1. antipolar o-HfO₂ (211) film (Pbca, freestanding, 5 cation layers thick), indexed with a = 10.0 Å, b = 5.2 Å, c = 5.0 Å, coverage of 3 HF per 89 Å² on each surface: one-shot HSE06 on r2SCAN+rVV10 orbitals and geometries (remark: not checked against measurements; sensitive to the arrangement of H; the k-mesh can miss a band edge) Eea relative to the bulk conduction-band edge (mean of both sides) 2.69 eV
2. free-standing 7-cation-layer (112̄0) slab of hexagonal P-3m1 La₂O₃, pristine surface, indexed using lattice parameters 3.9, 3.9 and 6.1 Å: one-shot HSE06 on r2SCAN+rVV10 orbitals and geometries (remark: not checked against measurements; the k-mesh can miss a band edge) Eea relative to the bulk conduction-band edge (mean of both sides) -0.33 eV